Simulation summary

When a lattice Al atom given an initial recoil energy in Al₂O₃ (corundum structure, PKA coordinated by 6 O, 190-atom supercell at 0 K, recoil direction [1 -0.12 -0.88 -0.05], 38° from the direction to a bonded neighbor, impact parameter 0.8 Å with the Al atom 2.7 Å ahead) is calculated with r2SCAN molecular dynamics, the greatest distance of the primary recoil atom from its original site for an initial kinetic energy of 88.7 eV is 3.21 Å.